Simulation summary

compound; space group; functional; remark; mixing enthalpy with respect to R3m GaAlSb2 and R3m GaAlP2 [meV atom⁻¹]
Al2 Ga2 P3 Sb1; Pm, no. 6; PBEsol+D3(BJ); doubtful: it includes the strain energy of another functional's geometry; 41.77